At the r2SCAN meta-GGA level, Hf3CoN (space group #63) shows a size of the spin moment per cobalt atom with spin-orbit interaction included of 0.96 Bohr magnetons and a total spin magnetization with SOC of 0.71 μB per formula unit. At the r2SCAN meta-GGA level, CaPdN (space group P42/mmc) shows an average volume per atom of 16.6 Å³/atom. According to r2SCAN meta-GGA, Sc2NiCuC (space group #123) has a reflectivity at 450 nm of 42 %, a reflectivity at 550 nm of 50 %, a reflectivity at 633 nm of 46 % and a reflectivity at 650 nm of 45 %. At the r2SCAN meta-GGA level, ScMg3 (space group #194) shows an Im ε_inter at ħω = 3 eV of 12 and an Im ε_inter at ħω = 5 eV of 4.1. At the r2SCAN+U level, strontium manganite (SrMnO3) (space group #186) shows a conduction-band effective mass of 3.60 m_0. According to r2SCAN+rVV10, Pb2SbBr (space group R-3m) has an enthalpy of formation of -0.43 eV atom⁻¹. According to r2SCAN meta-GGA, holmium pentaphosphide (HoP5) (space group #11) has a first-neighbor distance r(P–P) of 2.16 Å and a Ho–P nearest-neighbor distance of 2.92 Å. According to r2SCAN+rVV10, NaLiCaCl4 (space group #74) has a Li–Cl nearest-neighbor distance of 2.38 Å, a Ca–Cl nearest-neighbor distance of 2.70 Å and a Na–Cl nearest-neighbor distance of 2.75 Å. According to HSE06 hybrid DFT, Ca2GaN (space group #11) has a theoretical bandgap of 0.00 eV. According to r2SCAN meta-GGA, MnFeGe (space group #62) has a mean atoms-in-molecules (AIM) charge on Mn of 0.61 e, a mean atoms-in-molecules (AIM) charge on Fe of 0.06 e and a mean atoms-in-molecules (AIM) charge on Ge of -0.66 e. According to r2SCAN meta-GGA, CaSc6Se8 (space group Fm-3m) (remark: metallic, and in good metals electrons carry most of the heat) has a K/G of 1.50, a v_l of 5.46 km/s, a transverse wave speed c_T of 3.24 km/s, an average sound speed v_avg of 3.59 km/s, a Debye temperature T_D of 382 K and a κ_ph,min of 0.85 W/m-K. At the r2SCAN meta-GGA level, YPd2Au4 (space group #139) shows a plasma energy ħω_p of 4.47 eV, an rms electron group velocity at E_F of 5.67 ×10⁵ m/s, a resistivity–mean free path product (ρλ) of 15.2 ×10⁻¹⁶ Ω m², a lowest Drude plasma frequency of 3.42 eV, a largest principal value of ω_p of 4.91 eV and a ρ × λ (best axis) of 12.9 ×10⁻¹⁶ Ω m². According to r2SCAN+U, Tl3MnV2F9 (space group P-3m1) has an enthalpy of formation of -2.60 eV atom⁻¹. According to r2SCAN meta-GGA, YZn5 (space group P6/mmm) has a reflectivity at 450 nm of 52 %, a reflectivity at 550 nm of 56 %, a reflectivity at 633 nm of 63 % and a reflectivity at 650 nm of 66 %. At the r2SCAN meta-GGA level, FeRhPd (space group #107) shows a saturation magnetisation μ_0M_s of 1.24 T and a DOS spin polarization at E_F of -38 %. At the r2SCAN+rVV10 level, CdCl2·H2O (space group #63) shows an electric field gradient (EFG) V_zz at hydrogen nuclei of 3.65 ×10²¹ V/m², a η of the EFG at H of 0.10, a H quadrupolar coupling magnitude of 0.253 MHz, a maximum hydrogen nuclear quadrupole resonance (NQR) frequency of 0.196 MHz, an electric field gradient (EFG) V_zz at chlorine nuclei of -7.41 ×10²¹ V/m² and a η of the EFG at Cl of 0.08. At the r2SCAN meta-GGA level, Ag5PaS5 (space group C2/m) shows an Ag 4d electron count per atom (filled states) of 9.8, a VBM-referenced center of mass of the occupied Ag 4d partial DOS of -3.86 eV, a Pa 6d electron count per atom (filled states) of 2.7, a Pa 5f electron count per atom (filled states) of 1.8, a VBM-referenced center of mass of the occupied Pa 5f partial DOS of -1.95 eV and a S 3p electron count per atom (filled states) of 4.7. At the r2SCAN meta-GGA level, EuNiIn4 (space group #63) shows a magnetic moment of 0.00 μB per atom. According to r2SCAN meta-GGA, Au3PoO6 (space group C2/m) has a conduction-band effective mass of 0.60 m_0. At the r2SCAN meta-GGA level, ScMgNi4 (space group #216) shows a theoretical bandgap of 0.00 eV. According to r2SCAN meta-GGA, MoPt6Cu (space group #123) has a reflectivity at 450 nm of 71 %, a reflectivity at 550 nm of 74 %, a reflectivity at 633 nm of 73 % and a reflectivity at 650 nm of 73 %. According to r2SCAN+rVV10, TlCuZn2Br6 (space group #15) has a Tl 6s electron count per atom (filled states) of 2.0, a VBM-referenced center of mass of the occupied Tl 6s partial DOS of -4.46 eV, a Tl 6p electron count per atom (filled states) of 0.8, a Cu 3d electron count per atom (filled states) of 9.9, a VBM-referenced center of mass of the occupied Cu 3d partial DOS of -0.69 eV and a Zn 3d electron count per atom (filled states) of 10. At the r2SCAN meta-GGA level, Ba2Pd5Ge4 (space group #69) shows an electric field gradient (EFG) V_zz at barium nuclei of 11.5 ×10²¹ V/m², a η of the EFG at Ba of 0.63, a Ba quadrupolar coupling magnitude of 65.8 MHz, a maximum barium nuclear quadrupole resonance (NQR) frequency of 35.0 MHz, an electric field gradient (EFG) V_zz at germanium nuclei of 5.05 ×10²¹ V/m² and a η of the EFG at Ge of 0.84. According to r2SCAN meta-GGA, Y3NiAu (space group #12) has a resistivity × MFP, worst axis of 27.8 ×10⁻¹⁶ Ω m² and a current spin polarization of -4 %. At the r2SCAN meta-GGA level, Rb2ReF6 (space group #164) shows a Curie-Weiss temperature θ_CW of -5.8 K. According to r2SCAN+rVV10, PbLaO2(NO3) (space group #8) has a Pb 6s electron count per atom (filled states) of 1.8, a VBM-referenced center of mass of the occupied Pb 6s partial DOS of -5.22 eV, a Pb 6p electron count per atom (filled states) of 1.0, a VBM-referenced center of mass of the occupied Pb 6p partial DOS of -2.07 eV, a La 5d electron count per atom (filled states) of 1.1 and a VBM-referenced center of mass of the occupied La 5d partial DOS of -2.58 eV. According to r2SCAN+rVV10, C6H12CuN6O10 (space group P-1) has an energy above hull (E_hull) of 312 meV atom⁻¹, a cohesion energy of 4.40 eV atom⁻¹ and a mass density of 2.09 g/cm3. At the r2SCAN+rVV10 level, C5H4MnN2O5 (space group #4) shows a VB1–VB2 splitting in the spin channel of the VBM of 0.22 eV. At the r2SCAN meta-GGA level, Y4ScMg5 (space group #123) shows an enthalpy of formation of -0.09 eV atom⁻¹. According to r2SCAN+rVV10, Eu4Sb2O (space group #139) has a Eu 5d electron count per atom (filled states) of 1.3, a Eu 5d-band center vs. E_F (occupied states) of -3.35 eV, a Eu 4f electron count per atom (filled states) of 6.9, a Eu 4f-band center vs. E_F (occupied states) of -0.48 eV, a Sb 5s electron count per atom (filled states) of 1.4 and a Sb 5s-band center vs. E_F (occupied states) of -9.31 eV. At the r2SCAN+rVV10 level, Li2PbSnI6 (space group R3) shows a theoretical direct gap E_g^dir of 2.53 eV and a theoretical E_g^SOC of 1.78 eV. At the r2SCAN meta-GGA level, LiScHfO4 (space group #74) shows a valence-band separation E_v1 − E_v2 of 0.00 eV.